Simulation summary

r2SCAN with the RPA's correction run on WC-type NbN, neutral vacant N site finished: N vacancy formation energy with RPA correction = 4.50 eV
r2SCAN with the RPA's correction run on ScTaN2 [P63/mmc], neutral N vacancy finished: N vacancy formation energy with RPA correction = 4.55 eV
r2SCAN with the RPA's correction run on LiEu4B3N6 [Im-3m, No. 229], neutral vacant N site finished: N vacancy formation energy with RPA correction = 3.37 eV
r2SCAN with the RPA's correction run on ScTi2N3 [Immm, No. 71], neutral vacant N site finished: N vacancy formation energy with RPA correction = 3.35 eV
r2SCAN with the RPA's correction run on BaZrN2 [P4/nmm, No. 129], neutral vacant N site finished: N vacancy formation energy with RPA correction = 3.20 eV
r2SCAN with the RPA's correction run on Sc3Zr5N8 [R-3m, No. 166], neutral vacant N site finished: N vacancy formation energy with RPA correction = 3.76 eV
r2SCAN with the RPA's correction run on Sc5Hf3N8 [R-3m, No. 166], neutral vacant N site finished: N vacancy formation energy with RPA correction = 4.39 eV
r2SCAN with the RPA's correction run on wurtzite-derived orthorhombic ZnSnN2 [Pna2_1, No. 33], neutral vacant N site finished: N vacancy formation energy with RPA correction = 1.01 eV